Simulation summary

* Ti2SrBaO6 (P4/mmm, tetragonal), +2.4% strain along [100], no Poisson relaxation: PBEsol (remark: doubtful) orientationally averaged effective hole mass (harmonic average) 1.133 m_e
* WTiO5 (I4mm, tetragonal): LDA (remark: doubtful) orientationally averaged effective hole mass (harmonic average) 1.396 m_e
* Ni3Pt2Fe5 (P2/m, monoclinic): PBEsol unit-cell edge length a 6.260 Å, lattice constant b 2.587 Å, cell length c 7.638 Å, ρ_calc 11.79 g/cm^3, average nearest-neighbour interatomic distance 2.484 Å, angle β between the conventional lattice vectors a and c 105.7 degrees
* Pt2MnSr2O7 (P-42_1m, tetragonal): PBE+U formation energy -1.67 eV atom⁻¹
* AlVSe4, sheet: SCAN vacuum work function 5.58 eV
* MoZr2HfN4 (Pmm2, orthorhombic): LDA electronic density of states near the Fermi level (within about 0.2 eV) 0.382 states/eV per atom
* Na (Im-3m): PW91 calculated bandgap 0.00 eV; vs lab value: band gap = 0 eV (bcc, a metal, no gap)
* Mo4SSe7 (P3m1): PBE+D3(BJ) orientationally averaged effective hole mass (harmonic average) 1.071 m_e
* GeSi2C3 (P6_3mc, hexagonal), biaxial ε_∥ = -0.8%, (11-20) plane: PBE unit-cell edge length a 3.131 Å, cell length c 15.33 Å, ρ_calc 4.184 g/cm^3, average nearest-neighbour interatomic distance 1.895 Å, shortest Si–neighbor distance in the first coordination shell 1.872 Å, maximum first-shell bond length around silicon 1.915 Å
* BiSbSe3 (Cm): HSE06 (remark: doubtful: the step to a band edge, which was taken from another method's bands, may not hold here) calculated minimum vertical band gap 0.634 eV
* NdLa (R-3m), +1.5% biaxial strain in the (0001) plane: MACE-MPA-0 (machine-learned potential) volume per atom 37.1 Å³/atom
* cubic MnK2F6: PET-OMat-S (machine-learned potential) volume per atom 16.3 Å³/atom
* HfSrO3 (P4mm, tetragonal): AM05 electron effective mass m* 0.56 m_e
* RuIr (P-6m2): PBEsol volume per atom 13.7 Å³/atom
* Pb2Ti2Ca (P4/nmm, tetragonal): LAK electronic density of states near the Fermi level (within about 0.2 eV) 1.206 states/eV per atom
* PbFI, two-dimensional crystal, under an in-plane biaxial strain of +1.5%: HSE06 VBM depth below vacuum 7.28 eV
* AgLi4F5 (C2/m, monoclinic), biaxial ε_∥ = -1.5%, (001) plane: PBE (remark: doubtful) orientationally averaged effective hole mass (harmonic average) 8.236 m_e
* AgCuO4 (Imma), +2% uniaxial strain along [010], other dimensions held: PBE magnetic moment 0.05 μB per atom
* GaIn2N3 (Cm, monoclinic), +2.4% axial strain in the [001] direction: GFN1-xTB (tight binding) strain-induced change in total energy 2.356 meV/atom, longitudinal stress in uniaxial tension (+) or compression (−) 2.026 GPa
* Sn2SSe2Te (P3m1, trigonal), biaxial ε_∥ = +2%, (0001) plane: PBE+D3(BJ) unit-cell edge length a 3.932 Å, cell length c 11.70 Å, ρ_calc 5.883 g/cm^3, average nearest-neighbour interatomic distance 2.760 Å, shortest S–neighbor distance in the first coordination shell 2.671 Å, maximum first-shell bond length around sulfur 2.671 Å
* MoV2S6 (P4_2/mnm, tetragonal), under an applied pressure of 10 GPa: r2SCAN+rVV10 electronic density of states near the Fermi level (within about 0.4 eV) 0.626 states/eV per atom
* FeTaGe (Pnma, orthorhombic): PBE volume per atom 14.2 Å³/atom
* RuNiAl2 (P4/mmm), +3% biaxial strain in the (001) plane: PBE minimum optical phonon frequency ω_min at the Γ point (imaginary modes negative) 150.9 cm⁻¹
* β-Si3N4 (P63/m), -1% uniaxial strain along [0001]: PBEsol calculated bandgap 4.40 eV; vs lab value: unstrained Si3N4 (amorphous): band gap = 5.0 eV (approximate value)